- the aqueous conversion of [MoCl(OH)4(H2O)]⁻ (distorted octahedral, triplet) to [MoCl(OH)4]⁻ (trigonal bipyramidal, triplet), balanced by liquid water: ωB97M-V/SMD//B3LYP-D4 with no outer waters (remark: not checked against measurements) ΔG°(25 °C) -10.3 kJ mol⁻¹
- aqueous conversion of [ZrF(OH)(H2O)6]²⁺ (dodecahedral, singlet) to [ZrF(OH)(H2O)5]²⁺ (pentagonal bipyramidal, singlet), mass-balanced with liquid-phase water: LC-ωPBE-D3(BJ)/SMD//B3LYP-D4 with no outer waters (remark: not checked against measurements) ΔG°(25 °C) -15.2 kJ mol⁻¹